Simulation summary

Task: estimate the revTPSS result for CuAl2O4 spinel.
Answer: total magnetic moment per atom 0.14 Bohr magnetons per atom